Simulation summary

trigonal PtTiS₃Se in P3m1
functional: optPBE-vdW
bulk modulus: 39 GPa

trigonal AuLaAs in P3m1
functional: SevenNet-0 (machine-learned potential)
remark: doubtful
bulk modulus: 91 GPa